DFT results

formula	symmetry	system	functional	remark	net spin moment of the cell [μB]	largest spin moment on one atom [μB]
Cs₂BrClF₂	I4mm, tetragonal	neutral V_Cl defect, calculated in a cell of 30 atoms	r2SCAN	-	1	0.517
ordered HfS₀.₂Se₁.₈	P3m1, trigonal	neutral Cuᵢ defect, calculated in a cell of 60 atoms	r2SCAN+D3(BJ)	doubtful	0.328	0.041